First-principles data

According to Ziman's formula (on r2SCAN's electron-phonon coupling, with PBEsol's spin-orbit correction), Ca2Lu3N4 [R-3m, rhombohedral] (spin-orbit: if heavy) has a temperature coefficient of the phonon-limited resistivity at 300 K (r2SCAN, with any spin-orbit correction) of 0.436 % per K.
According to Ziman's formula (on r2SCAN's electron-phonon coupling, with PBEsol's spin-orbit correction), MgHfH4 [P63mc] has a temperature coefficient of the phonon-limited resistivity at 300 K (r2SCAN, with any spin-orbit correction) of 0.429 % per K.
At the Ziman's formula (on r2SCAN's electron-phonon coupling, with PBEsol's spin-orbit correction) level, In3As2Te [P-3m1] (spin-orbit: if heavy) shows a temperature coefficient of the phonon-limited resistivity at 300 K (r2SCAN, with any spin-orbit correction) of 0.349 % per K.
According to Ziman's formula (on r2SCAN's electron-phonon coupling, with PBEsol's spin-orbit correction), CaRhIr [Cmcm, orthorhombic] (spin-orbit: if heavy) has a temperature coefficient of the phonon-limited resistivity at 300 K (r2SCAN, with any spin-orbit correction) of 0.355 % per K.
At the Ziman's formula (on r2SCAN's electron-phonon coupling, with PBEsol's spin-orbit correction) level, Li3Pt4Al [Im-3m, cubic] (spin-orbit: if heavy) shows a temperature coefficient of the phonon-limited resistivity at 300 K (r2SCAN, with any spin-orbit correction) of 0.366 % per K.
According to Ziman's formula (on r2SCAN's electron-phonon coupling, with PBEsol's spin-orbit correction), Ta2CAs [P6_3/mmc, hexagonal] has a temperature coefficient of the phonon-limited resistivity at 300 K (r2SCAN, with any spin-orbit correction) of 0.392 % per K.
According to Ziman's formula (on r2SCAN's electron-phonon coupling, with PBEsol's spin-orbit correction), TaNbZn4Ga2 [P4/mmm, tetragonal] (spin-orbit: if heavy) has a temperature coefficient of the phonon-limited resistivity at 300 K (r2SCAN, with any spin-orbit correction) of 0.368 % per K.
According to Ziman's formula (on r2SCAN's electron-phonon coupling, with PBEsol's spin-orbit correction), HfZrAl5Si [Pmma, orthorhombic] has a temperature coefficient of the phonon-limited resistivity at 300 K (r2SCAN, with any spin-orbit correction) of 0.383 % per K.
At the Ziman's formula (on r2SCAN's electron-phonon coupling, with PBEsol's spin-orbit correction) level, Zr4B2BiS [P-6m2] (spin-orbit: if heavy) shows a temperature coefficient of the phonon-limited resistivity at 300 K (r2SCAN, with any spin-orbit correction) of 0.397 % per K.
According to Ziman's formula (on r2SCAN's electron-phonon coupling, with PBEsol's spin-orbit correction), Sc2HfB4N [R-3m, rhombohedral] (spin-orbit: if heavy) has a temperature coefficient of the phonon-limited resistivity at 300 K (r2SCAN, with any spin-orbit correction) of 0.542 % per K.
According to Ziman's formula (on r2SCAN's electron-phonon coupling, with PBEsol's spin-orbit correction), LuScTe2 [P-3m1, trigonal] (spin-orbit: if heavy) has a temperature coefficient of the phonon-limited resistivity at 300 K (r2SCAN, with any spin-orbit correction) of 0.350 % per K.
At the Ziman's formula (on r2SCAN's electron-phonon coupling, with PBEsol's spin-orbit correction) level, Lu3SnSe2 [Immm, orthorhombic] (spin-orbit: if heavy) shows a temperature coefficient of the phonon-limited resistivity at 300 K (r2SCAN, with any spin-orbit correction) of 0.348 % per K.